Computed values

## tetragonal KCsS [P4_2/mmc]
DFT (PBEsol) results
lowest zone-centre optic mode frequency (negative when imaginary): 47.54 cm-1
average ε_∞: 3.460
direction-averaged n(0): 1.860

## orthorhombic AlWO4 [Cmmm], -4.5% axial strain in the [001] direction
vdW-DF2 results
lowest zone-centre optic mode frequency (negative when imaginary): 147.9 cm-1

## monoclinic ZnBa2O2Br2 [C2/m]
hybrid DFT (HSE06) results
lowest zone-centre optic mode frequency (negative when imaginary): 53.27 cm-1

## rhombohedral Hg7Se6Te [R3m], P = 0.5 GPa
Stillinger-Weber (force field) results
lowest zone-centre optic mode frequency (negative when imaginary): 18.16 cm-1

## Au2ZnSiS4 [I-42m]
vdW-DF2 results
lowest zone-centre optic mode frequency (negative when imaginary): -69.03 cm-1

## CdRhPdZn [F-43m], on the lattice of MgRhPdZn
DFT (LDA) results
lowest zone-centre optic mode frequency (negative when imaginary): 184.9 cm-1

## tetragonal NiPd2Ta [P4/mmm], under biaxial strain of -3.6% in the (001) plane
hybrid DFT (HSE06) results
lowest zone-centre optic mode frequency (negative when imaginary): 93.30 cm-1

## ZnInGaS4 [I-4]
BEEF-vdW results
lowest zone-centre optic mode frequency (negative when imaginary): 89.70 cm-1

## trigonal CdNaRbF6 [P312]
PET-MAD-S 1.6 (machine-learned potential) results
lowest zone-centre optic mode frequency (negative when imaginary): 66.88 cm-1

## orthorhombic ZnNiRuY2 [Imm2], under biaxial strain of +1% in the (001) plane
MACE-MPA-0 (machine-learned potential) results
lowest zone-centre optic mode frequency (negative when imaginary): 90.05 cm-1

## BaS2 [I4/mmm]
DFT (PBEsol) results
lowest zone-centre optic mode frequency (negative when imaginary): 45.14 cm-1

## hexagonal Al3RhIr2Zr3 [P-62m]
PET-MAD-S 1.6 (machine-learned potential) results
lowest zone-centre optic mode frequency (negative when imaginary): 122.4 cm-1